DFT results

1. hexagonal TiSe2 (space group P63/mmc, hexagonal): r²SCAN+D3(BJ) bulk modulus 42 GPa